DFT results

At the PBE level, arsenic at the sulfur position (As_S) in rhombohedral ordered CdS0.5Se0.5 [R-3m] (dopant: As, 25%) shows a density of states within about 0.4 eV of the Fermi energy of 0.233 states/eV per atom.
At the PBE+D3(BJ) level, a neutral selenium vacancy (V_Se) in hexagonal TaMoS2Se2 [P-6m2] (supercell of 24 atoms) (remark: doubtful) shows a density of states within about 0.4 eV of the Fermi energy of 0.333 states/eV per atom.
According to PBE, a (100) slab of tetragonal Ga2AlP3 [I-4m2] (7.7 Å thick film) has a VBM depth below vacuum of 5.52 eV.
According to PBEsol, a (10-10) slab of hexagonal YLiSi [P-62m] (6.0 Å thick film) has a CBM depth below vacuum of 2.77 eV.
According to LDA, trigonal ordered Ga0.5In0.5Sb [P3m1] has a unit-cell edge length a of 4.392 Å, a cell length c of 7.262 Å, a calculated density of 5.858 g/cm^3, an average nearest-neighbour interatomic distance of 2.664 Å and a minimum atomic pair distance r_min of 2.626 Å.
At the LDA level, a neutral sulfur antisite on the tungsten site (S_W) in trigonal WMoSSe3 [P3m1] (24-atom simulation cell, with respect to the elemental phases) (remark: doubtful: it includes the strain energy of another functional's geometry) shows an E_f of 4.10 eV.
According to HSE06@PBE, a 2D sheet of monoclinic SnSSe [C2/m] (3-layer) has a calculated direct gap Eg,dir of 1.699 eV.
At the PBE level, a (110) slab of tetrataenite (NiFe) (7.1 Å thick film) shows a surface energy of 2.35 J m⁻².
According to MS2, the (010) surface of Pb2Si [Imm2] (13.9 Å film) (remark: doubtful: it includes the strain energy of another functional's geometry) has a surface energy of 0.07 J m⁻².
According to PBE, a (11-20) slab of rhombohedral PbSnO2 [R3m] (5.7 Å thick film) has an average nearest-neighbour interatomic distance of 2.155 Å, a film thickness measured between the outermost atomic centers of 4.065 Å and a minimum atomic pair distance r_min of 2.043 Å.
According to MACE-MPA-0 (machine-learned potential), a (100) slab of tetragonal Ti4O5 [I4/m] (13.3 Å thick film) has a surface energy of 1.14 J m⁻².
According to PBE, trigonal NbGeCSi [P3m1] has a formation energy per atom of 0.16 eV/atom.